First-principles data

Hf2ZrIrAu2Al3 [Amm2] was studied in r²SCAN, where its Re(ε) at 633 nm equals 4.0 and its imaginary permittivity ε″ at 633 nm equals 18.